Simulation summary

When Tc incorporated on the Zr sublattice in m-ZrO$_{2}$ (charge 0, spin 3/2, about C1 symmetry, nucleus: O with 1 Tc at 1.97 Å and 2 Zr at 2.09 to 2.11 Å, 1.97 Å from the atom with the most spin) is calculated with HSE06, the isotropic ¹⁷O hyperfine coupling a is -1.19 MHz, the axial ¹⁷O hyperfine coupling b (A∥ = a + 2b) is 2.96 MHz, the quadrupole coupling eQVzz/h of ¹⁷O is -3.13 MHz, the field-gradient asymmetry η is 0.54, the net spin on the atom (in its Voronoi cell) is 0.073 electrons and the net p spin on the atom (in its PAW sphere) is 0.035 electrons.
When a Mg–Ta defect pair (Mg$_{Hf}$–Ta$_{Hf}$) in baddeleyite-type HfO$_{2}$ (charge 0, spin 1/2, about C1 symmetry, nucleus: O with 3 Hf at 2.04 to 2.18 Å, 2.73 Å from the atom with the most spin) is calculated with PBEsol on HSE06 geometries (remark: this charge is never the stable one), the isotropic ¹⁷O hyperfine coupling a is -6.76 MHz, the axial ¹⁷O hyperfine coupling b (A∥ = a + 2b) is -11.6 MHz, the quadrupole coupling eQVzz/h of ¹⁷O is 1.13 MHz and the net spin on the atom (in its Voronoi cell) is 0.073 electrons.